Relaxed structures from a DFT study of the reaction O-SiHCl(OH)* + H2O → O-SiH(OH)2* + HCl (co-reactant's ligand exchange; following O-H* + SiHCl3 → O-SiHCl2* + HCl and then O-SiHCl2* + H2O → O-SiHCl(OH)* + HCl; the grafted Si is bonded to one O of the surface) on α-cristobalite SiO2(101) with 4.9 single silanols per nm²

They can include metastable forms, forms that only their symmetry keeps from distorting, and reference structures, such as a clean host or a free molecule. Many lattices were held, and may come from another functional. Learned potentials proposed many of the starting structures, and made any amorphous part.

A slab (1 Cl, 17 H, 65 O and 33 Si atoms), relaxed in r2SCAN+rVV10 with the first 40 atoms held:
116
Lattice="12.8567 0 0 -2.0524 12.6918 0 0 0 25" pbc="T T F"
H 7.08 2.814 6
H 3.353 5.987 6
H -0.375 9.16 6
H 8.755 12.333 6
H 1.73 0.184 6.474
H 10.859 3.357 6.474
H 7.132 6.53 6.474
H 3.405 9.703 6.474
O 5.86 1.102 7.332
O 2.133 4.275 7.332
O 11.262 7.448 7.332
O 7.535 10.621 7.332
Si 6.589 2.542 7.355
Si 2.862 5.715 7.355
Si -0.866 8.888 7.355
Si 8.264 12.061 7.355
Si 2.254 0.294 7.843
O 9.266 0.518 7.774
Si 11.383 3.467 7.843
O 5.539 3.691 7.774
Si 7.656 6.64 7.843
O 1.812 6.864 7.774
Si 3.929 9.813 7.843
O 10.942 10.037 7.774
O 0 2.816 7.898
O 9.129 5.989 7.898
O 5.402 9.162 7.898
O 1.675 12.335 7.898
Si 5.232 0.017 8.345
O 2.383 1.84 8.29
Si 1.505 3.19 8.345
O 11.512 5.013 8.29
Si 10.634 6.363 8.345
O 7.785 8.186 8.29
Si 6.907 9.536 8.345
O 4.058 11.358 8.29
O 7.806 2.577 8.414
O 4.078 5.75 8.414
O 0.351 8.923 8.414
O 9.48 12.096 8.414
Si 1.644 8.064 8.85
Si 10.78 11.239 8.847
Si 9.109 1.722 8.85
O 10.41 2.678 8.864
Si 5.378 4.892 8.858
O 6.679 5.85 8.865
O 2.955 9.013 8.871
O -0.772 12.191 8.867
O 5.279 0.629 9.84
O 1.555 3.844 9.816
O 10.661 7.026 9.817
O 6.909 10.128 9.848
O 1.366 7.493 10.333
O 10.563 10.664 10.34
O 8.953 1.151 10.353
O 5.202 4.309 10.356
O 0.167 2.115 11.203
O 9.225 5.346 11.209
Si 4.657 0.369 11.304
Si 0.909 3.553 11.259
Si 10.023 6.751 11.266
Si 6.314 9.93 11.334
O 1.849 11.63 11.294
O 5.536 8.525 11.453
O 3.614 1.555 11.64
O -0.147 4.719 11.613
O 9.006 7.944 11.662
O 5.324 11.163 11.663
Si 1.942 7.615 11.839
Si -1.721 10.847 11.842
Si 9.478 1.388 11.868
Si 5.695 4.508 11.89
O 3.412 6.962 11.862
O -0.259 10.185 11.966
O 10.942 0.753 12.109
O 7.18 3.904 12.106
O 9.595 2.955 12.238
O -1.584 12.403 12.249
O 5.79 6.064 12.297
O 2.086 9.163 12.298
O 5.82 0.412 12.433
Si 12.498 1.095 12.354
O 2.076 3.579 12.378
Si 8.718 4.307 12.353
O 11.2 6.748 12.374
Si 4.871 7.395 12.42
O 7.538 10.005 12.399
Si 1.268 10.551 12.351
Si -0.36 5.856 12.749
O 8.43 0.638 12.84
Si 3.386 2.709 12.757
O 4.67 3.685 12.838
O 0.937 6.82 12.832
Si 8.836 9.113 12.763
O 10.126 10.075 12.844
Si 5.129 12.309 12.788
O -0.127 1.788 13.811
O 8.927 5.009 13.811
O 1.409 11.257 13.814
O 4.678 7.877 13.933
H 0.782 1.754 14.146
O 3.009 2.019 14.185
H 9.83 4.974 14.161
O -0.739 5.15 14.167
O 8.558 8.478 14.246
O 4.988 11.632 14.247
H -0.378 4.271 14.332
H 8.627 7.519 14.342
H 3.465 1.2 14.411
H 5.29 8.449 14.435
H 1.565 10.692 14.575
H 7.173 9.287 15.068
O 6.266 9.544 15.33
Si 5.801 11.091 15.539
H 6.943 11.96 15.854
Cl 4.464 11.095 17.074

A slab (1 Cl, 17 H, 65 O and 33 Si atoms), relaxed in r2SCAN+rVV10 with the first 40 atoms held:
116
Lattice="12.8567 0 0 -2.0524 12.6918 0 0 0 25" pbc="T T F"
H 7.08 2.814 6
H 3.353 5.987 6
H -0.375 9.16 6
H 8.755 12.333 6
H 1.73 0.184 6.474
H 10.859 3.357 6.474
H 7.132 6.53 6.474
H 3.405 9.703 6.474
O 5.86 1.102 7.332
O 2.133 4.275 7.332
O 11.262 7.448 7.332
O 7.535 10.621 7.332
Si 6.589 2.542 7.355
Si 2.862 5.715 7.355
Si -0.866 8.888 7.355
Si 8.264 12.061 7.355
Si 2.254 0.294 7.843
O 9.266 0.518 7.774
Si 11.383 3.467 7.843
O 5.539 3.691 7.774
Si 7.656 6.64 7.843
O 1.812 6.864 7.774
Si 3.929 9.813 7.843
O 10.942 10.037 7.774
O 0 2.816 7.898
O 9.129 5.989 7.898
O 5.402 9.162 7.898
O 1.675 12.335 7.898
Si 5.232 0.017 8.345
O 2.383 1.84 8.29
Si 1.505 3.19 8.345
O 11.512 5.013 8.29
Si 10.634 6.363 8.345
O 7.785 8.186 8.29
Si 6.907 9.536 8.345
O 4.058 11.358 8.29
O 7.806 2.577 8.414
O 4.078 5.75 8.414
O 0.351 8.923 8.414
O 9.48 12.096 8.414
Si 10.775 11.239 8.846
Si 9.111 1.722 8.851
O 10.411 2.678 8.864
Si 5.379 4.891 8.855
O 6.679 5.85 8.864
Si 1.65 8.063 8.851
O 2.95 9.024 8.87
O -0.769 12.184 8.871
O 5.208 0.617 9.842
O 1.562 3.854 9.812
O 10.693 7.021 9.813
O 6.891 10.179 9.834
O 5.209 4.299 10.35
O 1.452 7.464 10.339
O 10.522 10.663 10.333
O 8.963 1.153 10.356
O 0.26 2.093 11.223
O 9.252 5.326 11.188
Si 4.665 0.447 11.347
Si 0.941 3.561 11.266
Si 10.034 6.741 11.252
O 5.508 8.532 11.322
Si 6.304 9.939 11.321
O 1.866 11.708 11.519
O -0.149 4.704 11.613
O 9.011 7.934 11.601
O 3.636 1.635 11.7
Si 11.095 10.811 11.835
O 5.309 11.138 11.755
Si 9.525 1.38 11.862
Si 5.735 4.522 11.87
Si 1.971 7.617 11.865
O -0.287 10.145 11.896
O 3.449 7.008 12.045
O 11 0.766 12.066
O 7.207 3.894 12.085
O 9.624 2.945 12.243
O 5.868 6.092 12.215
O 5.926 0.557 12.347
Si 8.745 4.296 12.34
O 2.074 9.179 12.281
O -1.576 12.355 12.269
Si 12.551 1.077 12.359
O 2.102 3.653 12.383
O 11.2 6.74 12.374
Si 4.973 7.427 12.387
O 7.521 9.95 12.386
Si 1.202 10.526 12.379
Si -0.358 5.848 12.743
O 8.522 0.594 12.845
Si 3.41 2.801 12.816
O 0.934 6.822 12.823
Si 8.809 9.049 12.759
O 10.108 10.02 12.843
Si 5.152 12.364 12.796
O 4.703 3.77 12.86
O -0.085 1.762 13.82
O 8.947 5.014 13.792
O 5.049 8.001 13.898
O 1.168 11.038 13.945
H 0.824 1.756 14.16
H 9.84 4.949 14.163
O -0.727 5.158 14.17
H 8.709 7.386 14.249
O 8.489 8.324 14.177
O 3.025 2.18 14.258
H 5.919 8.196 14.264
O 4.856 11.838 14.303
H -0.333 4.299 14.362
H 0.74 10.44 14.567
H 3.661 1.591 14.714
H 2.076 12.172 14.815
O 4.628 0.185 15.286
Si 4.155 12.577 15.573
Cl 7.045 1.715 15.886
H 4.361 11.731 16.752

A slab (1 Cl, 17 H, 65 O and 33 Si atoms), relaxed in r2SCAN+rVV10 with the first 40 atoms held:
116
Lattice="12.8567 0 0 -2.0524 12.6918 0 0 0 25" pbc="T T F"
H 7.08 2.814 6
H 3.353 5.987 6
H -0.375 9.16 6
H 8.755 12.333 6
H 1.73 0.184 6.474
H 10.859 3.357 6.474
H 7.132 6.53 6.474
H 3.405 9.703 6.474
O 5.86 1.102 7.332
O 2.133 4.275 7.332
O 11.262 7.448 7.332
O 7.535 10.621 7.332
Si 6.589 2.542 7.355
Si 2.862 5.715 7.355
Si -0.866 8.888 7.355
Si 8.264 12.061 7.355
Si 2.254 0.294 7.843
O 9.266 0.518 7.774
Si 11.383 3.467 7.843
O 5.539 3.691 7.774
Si 7.656 6.64 7.843
O 1.812 6.864 7.774
Si 3.929 9.813 7.843
O 10.942 10.037 7.774
O 0 2.816 7.898
O 9.129 5.989 7.898
O 5.402 9.162 7.898
O 1.675 12.335 7.898
Si 5.232 0.017 8.345
O 2.383 1.84 8.29
Si 1.505 3.19 8.345
O 11.512 5.013 8.29
Si 10.634 6.363 8.345
O 7.785 8.186 8.29
Si 6.907 9.536 8.345
O 4.058 11.358 8.29
O 7.806 2.577 8.414
O 4.078 5.75 8.414
O 0.351 8.923 8.414
O 9.48 12.096 8.414
Si 9.111 1.722 8.846
O 10.409 2.68 8.864
Si 5.379 4.893 8.854
O 6.679 5.851 8.866
Si 1.649 8.065 8.852
O 2.955 9.018 8.869
Si 10.775 11.237 8.851
O -0.773 12.187 8.868
O 5.258 0.619 9.846
O 1.542 3.833 9.823
O 10.673 7.022 9.815
O 6.904 10.165 9.833
O 8.95 1.142 10.342
O 1.442 7.48 10.344
O 10.524 10.663 10.339
O 5.2 4.319 10.355
O 0.145 2.123 11.233
O 9.184 5.366 11.193
Si 9.991 6.768 11.248
Si 4.609 0.386 11.306
Si 0.89 3.561 11.269
O 5.464 8.546 11.323
Si 6.272 9.953 11.3
O 1.751 11.675 11.305
O 3.609 1.613 11.632
O -0.156 4.745 11.608
O 8.979 7.974 11.591
O 5.285 11.179 11.657
Si 9.457 1.4 11.858
Si 5.688 4.527 11.888
Si 1.919 7.666 11.879
Si 11.065 10.83 11.856
O -0.326 10.171 11.965
O 10.912 0.761 12.125
O 7.164 3.921 12.13
O 3.394 7.043 12.095
O 9.584 2.971 12.199
Si 8.71 4.32 12.344
O 5.796 6.098 12.263
O 2.051 9.222 12.288
O -1.637 12.387 12.261
O 5.768 0.409 12.441
Si 12.47 1.091 12.374
O 2.052 3.601 12.395
O 11.148 6.751 12.379
Si 4.923 7.448 12.385
O 7.455 9.967 12.399
Si 1.181 10.587 12.37
Si -0.396 5.878 12.742
O 8.381 0.679 12.816
Si 3.374 2.745 12.769
O 4.646 3.744 12.844
O 0.88 6.87 12.83
Si 8.758 9.08 12.756
O 10.045 10.055 12.847
Si 5.099 12.333 12.779
O -0.153 1.774 13.835
O 8.947 5.003 13.805
O 5.036 8.065 13.902
O 1.274 11.22 13.854
H 9.855 4.956 14.141
H 0.749 1.714 14.184
O 3.017 2.063 14.201
O -0.765 5.17 14.162
H 5.938 8.162 14.242
O 8.39 8.347 14.162
O 5.034 11.67 14.246
H 8.751 7.465 14.312
H -0.362 4.316 14.354
H 3.55 1.32 14.511
H 1.794 10.703 14.493
H 3.743 9.177 14.821
O 3.318 9.917 15.297
Si 4.31 11.178 15.595
Cl 3.107 12.664 16.325
H 5.334 10.869 16.596

A slab (1 Cl, 19 H, 66 O and 33 Si atoms), relaxed in r2SCAN+rVV10 with the first 40 atoms held:
119
Lattice="12.8567 0 0 -2.0524 12.6918 0 0 0 25" pbc="T T F"
H 7.08 2.814 6
H 3.353 5.987 6
H -0.375 9.16 6
H 8.755 12.333 6
H 1.73 0.184 6.474
H 10.859 3.357 6.474
H 7.132 6.53 6.474
H 3.405 9.703 6.474
O 5.86 1.102 7.332
O 2.133 4.275 7.332
O 11.262 7.448 7.332
O 7.535 10.621 7.332
Si 6.589 2.542 7.355
Si 2.862 5.715 7.355
Si -0.866 8.888 7.355
Si 8.264 12.061 7.355
Si 2.254 0.294 7.843
O 9.266 0.518 7.774
Si 11.383 3.467 7.843
O 5.539 3.691 7.774
Si 7.656 6.64 7.843
O 1.812 6.864 7.774
Si 3.929 9.813 7.843
O 10.942 10.037 7.774
O 0 2.816 7.898
O 9.129 5.989 7.898
O 5.402 9.162 7.898
O 1.675 12.335 7.898
Si 5.232 0.017 8.345
O 2.383 1.84 8.29
Si 1.505 3.19 8.345
O 11.512 5.013 8.29
Si 10.634 6.363 8.345
O 7.785 8.186 8.29
Si 6.907 9.536 8.345
O 4.058 11.358 8.29
O 7.806 2.577 8.414
O 4.078 5.75 8.414
O 0.351 8.923 8.414
O 9.48 12.096 8.414
Si 9.106 1.72 8.848
Si 5.384 4.897 8.843
Si 1.649 8.061 8.848
Si 10.773 11.238 8.848
O 10.412 2.671 8.866
O 6.681 5.856 8.862
O 2.948 9.025 8.868
O -0.771 12.185 8.872
O 1.577 3.792 9.848
O 10.709 7.035 9.806
O 6.916 10.198 9.821
O 5.187 0.597 9.854
O 8.897 1.152 10.342
O 5.245 4.314 10.339
O 1.472 7.416 10.32
O 10.503 10.671 10.335
O 9.365 5.28 11.176
O 0.283 2.076 11.335
Si 0.995 3.527 11.329
Si 10.088 6.723 11.255
O 5.493 8.58 11.282
Si 6.322 9.97 11.305
Si 4.678 0.428 11.375
O 9.02 7.87 11.626
O 1.831 11.725 11.586
O -0.068 4.693 11.674
O 5.353 11.181 11.736
Si 9.516 1.336 11.827
O 3.685 1.647 11.762
Si 5.827 4.588 11.826
Si 2.022 7.602 11.83
O -0.277 10.131 11.814
Si 11.098 10.772 11.833
O 10.979 0.657 11.897
O 7.28 3.925 12.042
O 3.501 6.989 12.025
O 9.68 2.893 12.223
O 5.967 6.161 12.154
O 2.142 9.177 12.166
Si 8.83 4.263 12.325
Si 5.015 7.456 12.345
O -1.604 12.307 12.331
O 5.942 0.541 12.364
Si 12.485 1.01 12.355
O 11.268 6.749 12.361
O 7.54 9.926 12.367
Si 1.196 10.464 12.373
O 2.154 3.597 12.465
Si 3.545 2.855 12.83
O 4.772 3.895 12.826
Si -0.295 5.87 12.765
O 1.004 6.835 12.828
Si 8.81 9.011 12.757
O 10.128 9.954 12.835
Si 5.172 12.364 12.835
O 8.547 0.59 12.871
O 12.57 1.714 13.822
O 9.029 4.972 13.779
O 5.104 8.035 13.864
O 1.086 10.711 13.982
H 9.917 4.909 14.16
O -0.674 5.223 14.211
H 5.996 8.16 14.216
O 8.436 8.315 14.177
H 8.74 7.41 14.315
O 4.879 11.755 14.291
O 3.528 2.287 14.373
H -0.194 4.432 14.476
H 1.853 10.302 14.523
H 12.306 1.197 14.587
H 1.553 11.914 14.68
H 4.023 0.812 14.908
H 4.313 2.606 14.864
H 3.77 9.725 15.164
O 2.167 12.566 15.188
O 3.123 10.396 15.416
Si 3.806 11.994 15.517
Cl 6.328 1.582 15.578
H 4.28 11.919 16.899

A slab (1 Cl, 19 H, 66 O and 33 Si atoms), relaxed in r2SCAN+rVV10 with the first 40 atoms held:
119
Lattice="12.8567 0 0 -2.0524 12.6918 0 0 0 25" pbc="T T F"
H 7.08 2.814 6
H 3.353 5.987 6
H -0.375 9.16 6
H 8.755 12.333 6
H 1.73 0.184 6.474
H 10.859 3.357 6.474
H 7.132 6.53 6.474
H 3.405 9.703 6.474
O 5.86 1.102 7.332
O 2.133 4.275 7.332
O 11.262 7.448 7.332
O 7.535 10.621 7.332
Si 6.589 2.542 7.355
Si 2.862 5.715 7.355
Si -0.866 8.888 7.355
Si 8.264 12.061 7.355
Si 2.254 0.294 7.843
O 9.266 0.518 7.774
Si 11.383 3.467 7.843
O 5.539 3.691 7.774
Si 7.656 6.64 7.843
O 1.812 6.864 7.774
Si 3.929 9.813 7.843
O 10.942 10.037 7.774
O 0 2.816 7.898
O 9.129 5.989 7.898
O 5.402 9.162 7.898
O 1.675 12.335 7.898
Si 5.232 0.017 8.345
O 2.383 1.84 8.29
Si 1.505 3.19 8.345
O 11.512 5.013 8.29
Si 10.634 6.363 8.345
O 7.785 8.186 8.29
Si 6.907 9.536 8.345
O 4.058 11.358 8.29
O 7.806 2.577 8.414
O 4.078 5.75 8.414
O 0.351 8.923 8.414
O 9.48 12.096 8.414
Si 9.11 1.723 8.848
Si 1.649 8.063 8.849
O 10.41 2.679 8.865
Si 5.38 4.894 8.851
O 6.679 5.852 8.864
O 2.952 9.021 8.869
Si 10.776 11.237 8.852
O -0.772 12.187 8.868
O 1.542 3.837 9.82
O 10.678 7.026 9.812
O 6.914 10.174 9.828
O 5.228 0.608 9.854
O 8.941 1.157 10.348
O 1.452 7.453 10.333
O 10.529 10.669 10.343
O 5.21 4.319 10.352
O 0.155 2.123 11.235
O 9.205 5.361 11.191
Si 10.001 6.77 11.246
Si 4.603 0.424 11.334
Si 0.893 3.565 11.267
O 5.434 8.581 11.298
Si 6.268 9.972 11.289
O 1.719 11.727 11.398
O -0.161 4.744 11.604
O 8.981 7.971 11.584
O 5.297 11.211 11.638
O 3.623 1.666 11.66
Si 9.458 1.405 11.864
Si 5.711 4.563 11.874
Si 1.933 7.651 11.864
Si 11.056 10.831 11.865
O -0.337 10.168 11.988
O 10.916 0.763 12.104
O 7.175 3.936 12.129
O 3.41 7.041 12.103
O 9.589 2.974 12.221
O 5.841 6.141 12.206
O 2.058 9.219 12.226
Si 8.722 4.328 12.349
O -1.639 12.386 12.28
O 5.786 0.438 12.441
Si 12.469 1.094 12.372
O 2.051 3.617 12.392
O 11.16 6.762 12.376
Si 4.939 7.468 12.365
O 7.444 9.957 12.395
Si 1.175 10.565 12.385
Si -0.389 5.881 12.738
O 8.397 0.677 12.831
Si 3.4 2.811 12.789
O 4.651 3.833 12.849
O 0.892 6.868 12.825
Si 8.748 9.072 12.751
O 10.029 10.056 12.849
Si 5.106 12.342 12.782
O -0.174 1.782 13.835
O 8.954 5.034 13.801
O 5.083 8.069 13.884
O 1.3 11.052 13.933
H 0.701 1.68 14.231
O 3.137 2.123 14.233
H 9.857 4.977 14.151
O -0.756 5.175 14.16
H 5.992 8.17 14.205
O 8.383 8.323 14.15
O 5.012 11.653 14.233
H -0.367 4.311 14.34
H 8.708 7.421 14.268
H 1.791 10.405 14.479
H 3.897 9.158 14.818
H 3.717 2.389 14.97
H 2.18 12.343 15.115
O 3.376 9.844 15.28
Si 4.111 11.283 15.527
O 2.91 12.382 15.761
H 5.206 1.234 16.23
Cl 5.299 2.54 16.482
H 4.958 11.32 16.719

A slab (1 Cl, 19 H, 66 O and 33 Si atoms), relaxed in r2SCAN+rVV10 with the first 40 atoms held:
119
Lattice="12.8567 0 0 -2.0524 12.6918 0 0 0 25" pbc="T T F"
H 7.08 2.814 6
H 3.353 5.987 6
H -0.375 9.16 6
H 8.755 12.333 6
H 1.73 0.184 6.474
H 10.859 3.357 6.474
H 7.132 6.53 6.474
H 3.405 9.703 6.474
O 5.86 1.102 7.332
O 2.133 4.275 7.332
O 11.262 7.448 7.332
O 7.535 10.621 7.332
Si 6.589 2.542 7.355
Si 2.862 5.715 7.355
Si -0.866 8.888 7.355
Si 8.264 12.061 7.355
Si 2.254 0.294 7.843
O 9.266 0.518 7.774
Si 11.383 3.467 7.843
O 5.539 3.691 7.774
Si 7.656 6.64 7.843
O 1.812 6.864 7.774
Si 3.929 9.813 7.843
O 10.942 10.037 7.774
O 0 2.816 7.898
O 9.129 5.989 7.898
O 5.402 9.162 7.898
O 1.675 12.335 7.898
Si 5.232 0.017 8.345
O 2.383 1.84 8.29
Si 1.505 3.19 8.345
O 11.512 5.013 8.29
Si 10.634 6.363 8.345
O 7.785 8.186 8.29
Si 6.907 9.536 8.345
O 4.058 11.358 8.29
O 7.806 2.577 8.414
O 4.078 5.75 8.414
O 0.351 8.923 8.414
O 9.48 12.096 8.414
Si 9.111 1.723 8.847
O 10.41 2.68 8.865
Si 5.379 4.893 8.854
O 6.68 5.85 8.866
Si 1.648 8.065 8.851
O 2.954 9.018 8.869
Si 10.775 11.237 8.851
O -0.773 12.187 8.868
O 5.256 0.617 9.847
O 1.542 3.832 9.823
O 10.676 7.02 9.815
O 6.908 10.162 9.835
O 8.949 1.151 10.346
O 1.435 7.478 10.342
O 10.52 10.665 10.339
O 5.198 4.325 10.358
O 0.152 2.112 11.229
O 9.193 5.353 11.187
Si 9.994 6.759 11.246
Si 4.608 0.381 11.308
Si 0.891 3.553 11.268
O 5.462 8.539 11.314
Si 6.273 9.945 11.299
O 1.75 11.669 11.306
O 3.61 1.608 11.638
O -0.161 4.732 11.609
O 8.976 7.96 11.587
O 5.288 11.172 11.656
Si 9.454 1.399 11.865
Si 5.686 4.529 11.891
Si 1.914 7.659 11.876
Si 11.059 10.824 11.858
O -0.331 10.166 11.962
O 10.912 0.764 12.126
O 7.163 3.924 12.127
O 3.39 7.037 12.086
O 9.578 2.968 12.222
Si 8.709 4.321 12.345
O 5.793 6.099 12.276
O 2.047 9.215 12.288
O -1.644 12.378 12.273
O 5.769 0.4 12.441
Si 12.471 1.088 12.375
O 2.052 3.597 12.393
O 11.149 6.742 12.379
Si 4.916 7.448 12.381
O 7.452 9.949 12.403
Si 1.176 10.58 12.367
Si -0.397 5.867 12.742
O 8.381 0.668 12.818
Si 3.375 2.743 12.772
O 4.648 3.74 12.846
O 0.879 6.859 12.83
Si 8.756 9.062 12.756
O 10.04 10.043 12.845
Si 5.099 12.322 12.781
O -0.149 1.781 13.832
O 8.94 5.026 13.799
O 5.013 8.081 13.893
O 1.261 11.204 13.856
H 9.846 4.976 14.141
H 0.755 1.725 14.177
O 3.013 2.066 14.205
O -0.761 5.156 14.163
H 5.91 8.175 14.245
O 8.406 8.317 14.159
O 5.03 11.652 14.242
H -0.39 4.28 14.326
H 8.712 7.406 14.264
H 3.561 1.341 14.532
H 1.818 10.707 14.479
H 3.758 9.22 14.789
O 3.326 9.93 15.307
Si 4.308 11.21 15.615
Cl 5.137 0.038 16.244
H 5.333 10.945 16.621
H 2.728 9.549 17.387
O 3.092 9.923 18.197
H 2.382 10.462 18.559

A slab (1 Cl, 19 H, 66 O and 33 Si atoms), relaxed in r2SCAN+rVV10 with the first 40 atoms held:
119
Lattice="12.8567 0 0 -2.0524 12.6918 0 0 0 25" pbc="T T F"
H 7.08 2.814 6
H 3.353 5.987 6
H -0.375 9.16 6
H 8.755 12.333 6
H 1.73 0.184 6.474
H 10.859 3.357 6.474
H 7.132 6.53 6.474
H 3.405 9.703 6.474
O 5.86 1.102 7.332
O 2.133 4.275 7.332
O 11.262 7.448 7.332
O 7.535 10.621 7.332
Si 6.589 2.542 7.355
Si 2.862 5.715 7.355
Si -0.866 8.888 7.355
Si 8.264 12.061 7.355
Si 2.254 0.294 7.843
O 9.266 0.518 7.774
Si 11.383 3.467 7.843
O 5.539 3.691 7.774
Si 7.656 6.64 7.843
O 1.812 6.864 7.774
Si 3.929 9.813 7.843
O 10.942 10.037 7.774
O 0 2.816 7.898
O 9.129 5.989 7.898
O 5.402 9.162 7.898
O 1.675 12.335 7.898
Si 5.232 0.017 8.345
O 2.383 1.84 8.29
Si 1.505 3.19 8.345
O 11.512 5.013 8.29
Si 10.634 6.363 8.345
O 7.785 8.186 8.29
Si 6.907 9.536 8.345
O 4.058 11.358 8.29
O 7.806 2.577 8.414
O 4.078 5.75 8.414
O 0.351 8.923 8.414
O 9.48 12.096 8.414
Si 9.107 1.722 8.845
Si 5.382 4.894 8.848
Si 1.649 8.064 8.849
Si 10.774 11.237 8.849
O 10.41 2.674 8.865
O 6.679 5.855 8.863
O 2.953 9.02 8.869
O -0.772 12.184 8.87
O 1.557 3.81 9.833
O 10.696 7.026 9.811
O 6.925 10.176 9.829
O 5.222 0.604 9.858
O 8.908 1.15 10.338
O 5.226 4.312 10.344
O 1.447 7.464 10.337
O 10.512 10.655 10.332
O 9.282 5.307 11.176
Si 10.044 6.731 11.25
O 0.197 2.099 11.282
Si 0.949 3.532 11.3
O 5.475 8.546 11.276
Si 6.301 9.939 11.294
Si 4.633 0.4 11.353
O 1.775 11.684 11.41
O -0.111 4.712 11.631
O 8.998 7.905 11.607
O 3.645 1.617 11.731
O 5.32 11.156 11.683
Si 9.487 1.36 11.834
Si 11.072 10.789 11.842
Si 5.753 4.542 11.859
Si 1.959 7.632 11.861
O -0.314 10.128 11.91
O 10.942 0.688 11.976
O 3.439 7.014 12.049
O 7.224 3.916 12.085
O 9.636 2.921 12.223
O 5.884 6.12 12.205
Si 8.773 4.281 12.33
Si 4.965 7.435 12.337
O 2.087 9.194 12.263
O -1.614 12.334 12.287
O 5.839 0.415 12.434
Si 12.472 1.037 12.363
O 2.11 3.594 12.418
O 11.207 6.735 12.374
O 7.482 9.91 12.396
Si 1.178 10.527 12.367
O 8.456 0.629 12.833
O 4.709 3.817 12.836
Si -0.345 5.855 12.751
O 0.936 6.844 12.834
Si 8.782 9.022 12.759
O 10.071 9.998 12.84
Si 5.145 12.319 12.796
Si 3.46 2.791 12.851
O -0.235 1.676 13.846
O 8.994 4.99 13.784
O 5.062 8.052 13.856
O 1.166 11.013 13.925
H 9.895 4.935 14.137
O -0.717 5.164 14.179
H 5.958 8.133 14.214
O 8.43 8.293 14.172
H 8.734 7.382 14.277
O 5.057 11.67 14.27
H 0.332 1.158 14.449
O 3.378 2.25 14.355
H -0.297 4.319 14.379
H 1.841 10.566 14.481
H 2.763 1.541 14.625
H 3.76 9.131 14.717
H 0.145 12.17 14.741
O 1.727 0.226 15.178
O 3.319 9.865 15.19
Si 4.322 11.099 15.58
H 1.866 0.104 16.122
Cl 3.114 12.522 16.398
H 5.34 10.7 16.556

A slab (1 Cl, 19 H, 66 O and 33 Si atoms), relaxed in r2SCAN+rVV10 with the first 40 atoms held:
119
Lattice="12.8567 0 0 -2.0524 12.6918 0 0 0 25" pbc="T T F"
H 7.08 2.814 6
H 3.353 5.987 6
H -0.375 9.16 6
H 8.755 12.333 6
H 1.73 0.184 6.474
H 10.859 3.357 6.474
H 7.132 6.53 6.474
H 3.405 9.703 6.474
O 5.86 1.102 7.332
O 2.133 4.275 7.332
O 11.262 7.448 7.332
O 7.535 10.621 7.332
Si 6.589 2.542 7.355
Si 2.862 5.715 7.355
Si -0.866 8.888 7.355
Si 8.264 12.061 7.355
Si 2.254 0.294 7.843
O 9.266 0.518 7.774
Si 11.383 3.467 7.843
O 5.539 3.691 7.774
Si 7.656 6.64 7.843
O 1.812 6.864 7.774
Si 3.929 9.813 7.843
O 10.942 10.037 7.774
O 0 2.816 7.898
O 9.129 5.989 7.898
O 5.402 9.162 7.898
O 1.675 12.335 7.898
Si 5.232 0.017 8.345
O 2.383 1.84 8.29
Si 1.505 3.19 8.345
O 11.512 5.013 8.29
Si 10.634 6.363 8.345
O 7.785 8.186 8.29
Si 6.907 9.536 8.345
O 4.058 11.358 8.29
O 7.806 2.577 8.414
O 4.078 5.75 8.414
O 0.351 8.923 8.414
O 9.48 12.096 8.414
Si 9.106 1.722 8.843
Si 5.383 4.896 8.844
O 10.41 2.673 8.865
O 6.68 5.856 8.864
Si 1.649 8.064 8.853
O 2.954 9.019 8.869
Si 10.773 11.237 8.851
O -0.772 12.184 8.869
O 1.567 3.798 9.842
O 10.693 7.028 9.811
O 6.919 10.177 9.828
O 5.242 0.594 9.86
O 8.887 1.151 10.332
O 5.227 4.315 10.341
O 1.45 7.474 10.346
O 10.506 10.659 10.334
O 9.273 5.314 11.174
Si 10.04 6.737 11.25
Si 4.635 0.384 11.344
O 0.178 2.086 11.262
Si 0.932 3.513 11.298
O 5.456 8.558 11.278
Si 6.29 9.947 11.291
O 1.772 11.679 11.407
O -0.109 4.706 11.626
O 8.995 7.911 11.608
O 3.659 1.626 11.684
O 5.312 11.172 11.674
Si 9.476 1.361 11.824
Si 11.059 10.8 11.847
O 10.922 0.675 11.948
Si 5.759 4.556 11.85
Si 1.943 7.643 11.877
O -0.326 10.141 11.91
O 7.223 3.926 12.094
O 3.426 7.028 12.073
O 9.634 2.924 12.205
O 5.869 6.131 12.204
Si 8.778 4.285 12.329
Si 4.953 7.451 12.347
O 2.06 9.201 12.295
O -1.639 12.343 12.296
Si 12.442 1.045 12.366
O 2.085 3.551 12.442
O 11.203 6.729 12.373
O 7.469 9.916 12.393
Si 1.159 10.545 12.392
O 5.82 0.418 12.454
O 8.436 0.65 12.829
Si 3.464 2.789 12.795
O 4.711 3.814 12.823
Si -0.354 5.842 12.753
O 0.925 6.833 12.839
Si 8.77 9.029 12.759
O 10.059 10.002 12.841
Si 5.139 12.325 12.795
O 12.555 1.715 13.827
O 8.999 4.982 13.786
O 5.071 8.064 13.865
O 1.128 11.076 13.926
H 9.902 4.93 14.138
O -0.728 5.13 14.169
H 5.973 8.154 14.207
O 8.4 8.302 14.168
O 3.333 2.174 14.301
H -0.38 4.241 14.322
H 8.734 7.405 14.299
O 5.061 11.672 14.267
H 0.259 1.19 14.471
H 1.754 10.623 14.522
H 4.16 1.893 14.711
H 3.753 9.158 14.761
H -0.303 12.276 14.911
H 2.136 1.039 15.093
O 3.317 9.896 15.23
O 1.429 0.406 15.313
Si 4.309 11.142 15.585
Cl 3.08 12.604 16.326
H 5.309 10.804 16.601
